orthorhombic barium copper oxide Ba2CuO3 [Immm] | r²SCAN+U | modulus of elasticity in shear: 41 GPa | Young's modulus of elasticity: 107 GPa
Fe7Al [R-3m] | r2SCAN meta-GGA | modulus of elasticity in shear: 64 GPa | Young's modulus of elasticity: 169 GPa
Ru3H [P63/mmc] | r2SCAN meta-GGA | modulus of elasticity in shear: 181 GPa | Young's modulus of elasticity: 459 GPa
CoFeC2N6H12S4 [P1] | r²SCAN+rVV10 | modulus of elasticity in shear: 7 GPa | Young's modulus of elasticity: 19 GPa
cubic magnesium selenide MgSe [F-43m] | r²SCAN+rVV10 | modulus of elasticity in shear: 11 GPa | Young's modulus of elasticity: 29 GPa
cubic RbBaLuSeO6 [F-43m] | r2SCAN meta-GGA | modulus of elasticity in shear: 96 GPa | Young's modulus of elasticity: 236 GPa
MoCrNi6 [P4/mmm] | r2SCAN meta-GGA | modulus of elasticity in shear: 106 GPa | Young's modulus of elasticity: 273 GPa
tetragonal manganese aluminum germanide Mn2AlGe [I4/mmm] | r2SCAN meta-GGA | modulus of elasticity in shear: 70 GPa | Young's modulus of elasticity: 172 GPa
hexagonal yttrium vanadium sulfide YV4S8 [P63/mmc] | r2SCAN meta-GGA | modulus of elasticity in shear: 46 GPa | Young's modulus of elasticity: 113 GPa
B6S [R-3m] | r²SCAN+rVV10 | modulus of elasticity in shear: 153 GPa | Young's modulus of elasticity: 364 GPa
tetragonal Ni-Pd-Cu compound NiPdCu2 [P4/mmm] | r2SCAN meta-GGA | modulus of elasticity in shear: 58 GPa | Young's modulus of elasticity: 157 GPa
TaRe2C [I4/mmm] | r2SCAN meta-GGA | modulus of elasticity in shear: 178 GPa | Young's modulus of elasticity: 456 GPa